Simulation summary

Calculations on interstitial H (charge -1; 3.4 Å into the amorphous Al2O3 from the interface at the Ga face (0001) of Al0.25Ga0.75N; nearest its centre are H at 0.0 Å, Al at 1.6 Å and Al at 1.7 Å) in a stack of Al2O3/Al0.25Ga0.75N(0001) stack with PBEsol on HSE06 geometries (remark: atoms' shifts narrowly missed their lab check; one small model of the interface; the glass has partly ordered) yield a defect-induced initial-state Al 2p CLS of a single atom at 1.6 Å from the centre of the defect of -0.41 eV, a defect-induced initial-state Al 2p CLS of a single atom at 1.7 Å from the centre of the defect of -0.35 eV, an initial-state O 1s binding-energy shift caused by the defect, mean over 2 atoms 2.4 Å from the defect's centre, the 3rd highest in value of 3 sorts there of -0.42 eV, an initial-state ΔBE of O 1s induced by the defect, mean of 2 atoms at 2.4 Å from the defect's centre, the 2nd most positive of 3 sorts at that distance of -0.34 eV, a defect-induced O 1s core-level binding energy shift (initial-state approximation, single atom at 2.4 Å from the defect centre, highest-valued of 3 groups there) of -0.17 eV and a defect-induced initial-state O 1s CLS of a single atom at 2.5 Å from the centre of the defect of -0.46 eV.
With PBEsol on HSE06 geometries, we obtain for an O vacancy (charge 0; 4.2 Å into the amorphous Al2O3 from the interface; nearest its centre are Al at 1.5 Å, Al at 1.7 Å and Al at 1.9 Å) in a stack of non-crystalline HfO2 layer over a non-crystalline Al2O3 underlayer (remark: atoms' shifts narrowly missed their lab check; one small model of the interface) a change in Al 2p binding energy on introducing the defect (initial-state model, 2-atom average at 3.1 Å from the defect centre) of -0.01 eV, a defect-induced initial-state O 1s CLS of a single atom at 3.3 Å from the centre of the defect of -0.04 eV, a defect-induced initial-state O 1s CLS of a single atom at 3.4 Å from the centre of the defect of 0.05 eV and a defect-induced initial-state O 1s CLS of a single atom at 3.5 Å from the centre of the defect of 0.07 eV.
Calculations on an O vacancy with added N (charge -1; 1.8 Å into the amorphous Al2O3 from the interface; nearest its centre are N at 0.0 Å, Al at 1.8 Å and Al at 1.8 Å) in a stack of amorphous Al2O3 on amorphous InGaZnO4 with PBEsol on HSE06 geometries (remark: atoms' shifts narrowly missed their lab check; one small model of the interface) yield a mean initial-state Al 2p core-level shift (CLS) in binding energy due to the defect for 2 atoms at 1.8 Å from its centre (lower in value of 2 inequivalent sets there) of -0.98 eV, a defect-induced ΔEB(Al 2p) (initial state, one atom 1.8 Å from the defect center, higher of 2 distinct values there) of -0.85 eV, a defect-induced initial-state Al 2p CLS of a single atom at 2.4 Å from the centre of the defect of -0.28 eV, a defect-induced initial-state O 1s CLS of a single atom at 2.5 Å from the centre of the defect of -1.05 eV, a defect-induced initial-state O 1s CLS of a single atom at 2.8 Å from the centre of the defect of -0.49 eV and a change in O 1s binding energy on introducing the defect (initial-state model, single atom, lower in value of 2 kinds of site 2.9 Å from the defect centre) of -0.60 eV.
Calculations on an O vacancy (charge +2; 1.0 Å into the amorphous InGaZn4O7 from the interface; nearest its centre are Zn at 2.1 Å, O at 2.6 Å and O at 2.8 Å) in a stack of non-crystalline Al2O3 layer over a non-crystalline InGaZn4O7 underlayer with PBEsol on HSE06 geometries (remark: atoms' shifts narrowly missed their lab check; one small model of the interface; includes a wider rearrangement of the stack) yield a defect-induced initial-state Al 2p CLS of a single atom at 3.1 Å from the centre of the defect of 0.37 eV, a change in O 1s binding energy on introducing the defect (initial-state model, single atom, lower in value of 2 kinds of site 3.1 Å from the defect centre) of 0.26 eV, a defect-induced ΔEB(O 1s) (initial state, one atom 3.1 Å from the defect center, higher of 2 distinct values there) of 0.39 eV, a change in O 1s binding energy on introducing the defect (initial-state model, 2-atom average at 3.2 Å from the defect centre) of 0.18 eV, a defect-induced initial-state Ga 2p CLS of a single atom at 3.2 Å from the centre of the defect of 0.11 eV and a defect-induced initial-state O 1s CLS of a single atom at 3.3 Å from the centre of the defect of 0.10 eV.